First-principles data

## GeSb(001) slab (space group Fm-3m), 8.6 Å thick film
MS2 results
average DOS within approximately ±0.2 eV of the Fermi level: 0.495 states/eV per atom

## Sc2InN3(110) slab (space group I4/mmm), 6.7 Å thick film
DFT (LDA) results
ionisation energy: 4.4 eV

## In2GaSb3(11-20) slab (space group P3m1), 6.8 Å thick film
DFT-PBEsol results
surface energy σ: 0.5 J m⁻²

## MgZnO2 (space group P3m1), (11-20) surface, 6.6 Å film
PET-MAD-S 1.6+D3(BJ) (machine-learned potential) results
surface energy σ: 1.5 J m⁻²